According to PBEsol ΔSCF on r2SCAN+rVV10 geometries, a Cl atom (bonded to Al) of intact adsorbed AlCl3 on clean Ir(111) (surface coverage 0.98 nm⁻²) (remark: not checked against measurements) has a Cl 2p3/2 binding energy shift relative to Cl bonded to Al in gas-phase AlCl₃ (work function of the adsorbate-free surface added) of -2.63 eV.

At the transition-state theory on rev-vdW-DF2//r2SCAN+rVV10 level, the reaction O-H* + Ru(acac)3 → O-Ru(acac)2* + Hacac (Ru(acac)3 = tris(acetylacetonato)ruthenium) on β-Si3N4(0001) with 6.0 OH and 6.0 NH per nm² (1.50 nm² cell, gas at 10 Pa) (remark: this method missed its lab check on sticking probabilities; a lower, reacted state exists; the saddle covers only part of the step; the slab has a lower form) shows an Arrhenius activation energy at 250 °C, relative to the adsorbed state of 1.10 eV, a log10 of the rate constant from the adsorbed state in s⁻¹ at 250 °C of 1.3, a log10 of the backward rate constant (s⁻¹) at 250 °C of 4.2 and a log10 of the reactive sticking probability at 250 °C of -11.9.

According to r2SCAN ΔSCF on r2SCAN+rVV10 geometries, a C atom (in C12H31N4W; bonded to 3 H and C; one of 6 alike) of reacted W(NtBu)2(NMe2)2 (turned into C12H31N4W (with H from the slab, on O)) on amorphous Al₂O₃ bearing 7.2 OH groups per square nanometer (surface coverage 0.45 nm⁻²) (remark: its lab check passed, but had no case like this; one small patch, and a learned potential made the glass; the surface is metastable, as it has a lower form; other products may be lower) has a C 1s core-level binding energy (CLBE, from the surface's pre-adsorption vacuum level, aligned to one measured peak) of 290.24 eV.

At the r2SCAN meta-GGA level, the point defect As_W in monoclinic tungsten trioxide in P2₁/c (remark: this charge state isn't settled) shows a Bader charge on As for defect charge state q = +3 of 2.97 e, a Bader charge on As for defect charge state q = +2 of 2.91 e and a Bader charge on As for defect charge state q = -1 of 2.98 e.

At the RPBE-D3//r2SCAN+rVV10 level, O₃ on Ge(100)-(2×1) where every dimer carries one OH on one atom and one H on the other, the OH always on the same side of the row (associative (non-dissociative) adsorption at 0.78 nm⁻²) (remark: not checked against measurements; at best metastable, as a reacted form is lower in r2SCAN+rVV10; a bond of the surface opens) shows an Ead (negative values indicate attraction to the surface) of -0.94 eV.

According to r2SCAN meta-GGA, a vacancy of Zr in monoclinic ZrO2 in P21/c (net spin 0 μB at charge -2 and 1 μB at charge -3, in a metastable form at charge -2) (remark: one charge is never the lowest (negative U); one vibration describes it poorly; such values missed their lab check) has an effective harmonic phonon energy of the q = -2 potential energy curve in the -2/-3 configuration coordinate diagram of 46 meV and an effective harmonic phonon energy of the q = -3 potential energy curve in the -2/-3 configuration coordinate diagram of 30 meV.

According to rev-vdW-DF2, an ordered monolayer of the thiol C8H18S (R-SH → RS* + ½ H2, R = octyl) on clean Rh(111) (molecular coverage 4.02 nm⁻², 1 per periodic cell) (remark: not checked against measurements) has a monolayer formation energy per molecule from the uncoated substrate and the vapor (negative values favorable) of -2.62 eV, a reaction energy per unit area relative to the uncoated surface and gas-phase molecules (negative = favorable) of -10.5 eV/nm² and a Φ_bare of 5.46 eV.

According to ωB97X-D3(BJ), gaseous SiBr2⁺ (doublet, cation of: dibromosilylene) has a harmonic wavenumber of normal mode 1 of 3 in order of increasing frequency of 124 cm-1, a harmonic wavenumber of normal mode 2 of 3 in order of increasing frequency of 416 cm-1 and a harmonic wavenumber of normal mode 3 of 3 in order of increasing frequency of 590 cm-1.